First-principles data

1. Ir (Fm-3m), free-standing 1.09 nm thick (110) film, 8 atomic layers, with 9.5 O atoms/nm² adsorbed in an ordered layer on the top face: PBEsol + non-self-consistent spin-orbit coupling on rescaled r²SCAN geometries density of states at the Fermi level (per atom of the conductor) 1.30 states/(eV atom)
2. gas-phase reaction Sn(iPr)(NMe2)3 + H2O → Sn(iPr)(NMe2)2(OH) + HNMe2: PBE0-D3(BJ) (remark: not checked against measurements) reaction enthalpy at 298 K -25.9 kJ/mol, reaction entropy at 298 K and 1 bar 37 J/(mol K)
3. gas-phase reaction RhCp(CO)(NMe3) → RhCp(NMe3) + CO: a collision-limit estimate on ωB97M-V//PBE0-D3(BJ) (remark: not checked against measurements; unsure, as CCSD(T) disagrees) log10 of an upper bound on the high-pressure rate constant in s⁻¹ (200 °C) -2.5, log10 of an upper bound on the high-pressure rate constant in s⁻¹ (300 °C) 1.3, log10 of an upper bound on the high-pressure rate constant in s⁻¹ (400 °C) 4.0
4. ordered Hf0.5Zr0.5O2 (Pc, no. 7), migration of the Si interstitial, an ordered alloy, path: the lowest for long-range travel along one line, charge +4: PBEsol (remark: a rival form or path lies close; not checked against measurements) migration volume (positive if pressure raises the barrier) -2.3 Å³, slope of the migration barrier with tensile biaxial strain in the (001) plane 100 meV/%, slope of the migration barrier with tensile strain under uniaxial stress along [100] 41 meV/%
5. the reaction CH3C(CH2)OH* → CH3C(CH)OH* + H* on Al/Rh-terminated RhAl(110): harmonic transition-state theory on optB88-vdW//rev-vdW-DF2 (remark: the same calculation in rev-vdW-DF2 missed its lab check on barriers) log10 of the forward rate constant in s⁻¹ (200 °C) 8.0, log10 of the forward rate constant in s⁻¹ (300 °C) 8.8, log10 of the forward rate constant in s⁻¹ (400 °C) 9.4, log10 of the backward rate constant in s⁻¹ (300 °C, per site at unit coverages) 8.2, log10 of the reaction probability per collision from the gas (300 °C) -0.4
6. unsupported 10-cation-layer slab model of the rutile (P42/mnm) SnO2 (100) surface, unpassivated: r²SCAN+rVV10 (remark: not checked against measurements; the k-mesh can miss a band edge) electron affinity (from the bulk band edge, mean of both faces) 6.59 eV
7. OH-terminated α-cristobalite SiO2(101) bearing 4.9 single Si–OH groups per square nanometer, Al atom (in C2H6AlO3; bonded to 2 C, and to 2 O of the surface) of the adsorbed product of the step O-AlMe2* + O3 → O-AlMe(CH2-OOOH)* (earlier: AlMe3 monomer binds at O-H and loses Me as CH4), surface coverage 0.61 nm⁻²: PBEsol ΔSCF on r²SCAN+rVV10 geometries (remark: its lab check passed, but had no case like this; its calibration, in a metal, may not carry over; the product may have lower forms) core-level Al 2p3/2 binding energy (from the vacuum level of the adsorbate-free surface, calibrated to one measured line) 79.33 eV
8. clean (-111)-oriented monoclinic ZrO2 surface, surface Zr atom (bonded to 6 O, and to Cl of the adsorbate; 1.3 Å below the adsorbate-free surface's top heavy atom; one of 4 alike) beside reacted SiHCl3 (split into Cl2HSi (on O and Zr) and Cl (on Zr)), surface coverage 0.75 nm⁻²: r²SCAN ΔSCF on r²SCAN+rVV10 geometries (remark: its lab check passed, but had no case like this; its calibration, in a metal, may not carry over; other products may be lower; less sure for a transition metal in a compound) core-level Zr 3d5/2 binding energy (from the vacuum level of the adsorbate-free surface, calibrated to one measured line) 186.82 eV